Simulation summary

r2SCAN+rVV10 run on Al2SiO5 (amorphous), one He atom, passing through a ring of 3 Al, 2 Si and 5 O at one periodic cell's bottleneck, centred 1.78 Å from the nearest atom of the undisturbed structure, closest contact 2.06 Å between He of the gas and O of the glass (remark: a learned potential made the glass) finished: length of the hop over the barrier = 4.8 Å, largest net move of an atom of the glass in the hop over the barrier = 0.1 Å, barrier of that single hop from its shallower side (at coarser settings) = 0.71 eV, barrier of that single hop from its deeper side (at coarser settings) = 0.99 eV
r2SCAN+rVV10 run on SiO2 (amorphous, Si:OH = 6:1, model formula Si36O75H6), one H2 molecule, at the critical doorway of a single cell, a ring made of 10 Si and 10 O, centred 1.65 Å from the nearest atom in the unperturbed glass structure, closest approach (H–H) of 2.01 Å (remark: the glass is a bond-switching model) finished: length of the hop over the barrier = 5.0 Å, largest net move of an atom of the glass in the hop over the barrier = 0.6 Å, barrier of that single hop from its shallower side (at coarser settings) = 0.06 eV, barrier of that single hop from its deeper side (at coarser settings) = 0.55 eV